Calculated properties

We ran HSE06 on an O vacancy near the interface of orthorhombic HfO$_{2}$(100) on amorphous SiO$_{2}$ (z = 1.9 Å into a-SiO$_{2}$ (z = 0 at interface 1), bonding neighbors: 2 Si) (remark: one site in one model; a metastable level; the defect moves or rebonds away from this site; not converged with the cell's size; this method missed its lab check) and found that its position of the +2/+1 level above the valence-band top of orthorhombic HfO$_{2}$ is 4.18 eV, its ε(+2/+1) below the CBM of orthorhombic HfO$_{2}$ is 1.86 eV, its (+2/+1) charge transition level above the a-SiO$_{2}$ VBM is 4.70 eV and its depth of the (+2/+1) defect level below the conduction band edge of amorphous SiO$_{2}$ is 2.77 eV.